Calculated properties

We ran r2SCAN+rVV10 on C<sub>28</sub>H<sub>40</sub>O<sub>2</sub> (P-1) and found that its energy separation between the two highest valence bands is 0.00 eV. We ran r²SCAN on Ba2ScNbS6 (R-3m) and found that its energy separation between the two highest valence bands is 0.07 eV. We ran r²SCAN on δ-Y<sub>2</sub>S<sub>3</sub> (P2<sub>1</sub>/m) and found that its energy separation between the two highest valence bands is 0.13 eV. When CsBiMgSe<sub>3</sub> (P2<sub>1</sub>/m) is calculated with r2SCAN+rVV10, the energy separation between the two highest valence bands is 0.05 eV. When Sr<sub>2</sub>CaTeO<sub>6</sub> (R-3) is calculated with r²SCAN, the energy separation between the two highest valence bands is 0.08 eV. We ran r2SCAN+rVV10 on TlLaS<sub>2</sub> (R-3m) and found that its energy separation between the two highest valence bands is 1.02 eV. We ran r²SCAN on SrBi<sub>2</sub>Ta<sub>2</sub>O<sub>9</sub> (Aea2) and found that its energy separation between the two highest valence bands is 0.00 eV. When Y<sub>2</sub>CrO<sub>6</sub> (I-42m) is calculated with r²SCAN, the energy separation between the two highest valence bands is 0.06 eV.